Calculated properties

FeCoB2 in Pmc21
functional: PBE
net moment: 0.27 μB per atom